At the PBEsol+D3(BJ) level, gray selenium (Se) shows a hole eff. mass (directional harmonic avg.) of 0.223 m0. As measured, it has a hole mass of 1.4 m_e (trigonal, density-of-states).
According to GGA-PBEsol, Mg4HfTiO8 [No. 17] (ε_biax = +0.8% in the (001) plane) has an energy relative to the unstrained structure of 0.772 meV atom⁻¹ and a direction-averaged in-plane stress σip (positive for tension) of 1.559 GPa.